First-principles data

Pt9AlSn2 (space group P4/mmm, No. 123), Zn_Pt (site 3 of 4), 1 out of 36 by GGA-PBEsol → substitutional energy 0.01 eV
Hg5O4Br2 (space group Ibam, No. 72), Zn_Hg (site 1 of 3), 1 out of 20 by DFT-LDA (remark: doubtful: it includes the strain energy of another functional's geometry) → substitutional energy -1.66 eV